Computed values

Compound & Symmetry & Case & Theory & Enthalpy of formation [eV/atom] \\
\hline
Co₂FeGa₂Ir₂Zn & P4mm & (1,1) superlattice & DFT (LDA) & -0.26 \\